DFT results

DFT (r2SCAN) predicts that an O atom (bonded to 3 In and 1 Zn; 3.19 Å from the defect) at interstitial H (charge -1; as a hydroxyl; nearest metals Zn at 2.4 Å, Zn at 2.4 Å, Zn at 2.4 Å, Zn at 2.9 Å and Zn at 3.0 Å) in amorphous InGaZnO4 (remark: such values missed their lab check; a learned potential made the glass; metals trap two of the electrons, and in HSE06 such forms are almost never as stable as charge +1; includes a lasting rearrangement of the glass; the sign means little, as η is near 1) has a ¹⁷O quadrupolar coupling constant C_Q of 2.86 MHz and a quadrupole asymmetry parameter η of 0.98.
transition-state theory on r2SCAN+rVV10 predicts that the reaction Hf(NMe2)4 → C8H23HfN4* + H* (by C-H scission; Hf(NMe2)4 = tetrakis(dimethylamido)hafnium) at a full inhibitor layer of 3-hexyne (bound by hexyne → C6H9* + ½ H2; 3.2 per nm²), less one molecule per cell, on Ru(0001) (clean surface) (A = 1.57 nm², P = 10 Pa) (remark: not checked against measurements; with estimated vibrations) has an Arrhenius parameter Ea for the rate constant from the adsorbed state at 250 °C of 0.72 eV, a log₁₀ of the Arrhenius prefactor for the surface reaction starting from the adsorbed state, in s⁻¹, at 250 °C of 8.6, a base-10 logarithm of the unimolecular rate constant from the adsorbed state in s⁻¹ at 250 °C of 1.7, a decadic logarithm of the reverse reaction rate constant, k in s⁻¹, at 250 °C of 7.2 and a log10 of the reactive sticking coefficient at 250 °C of -11.8.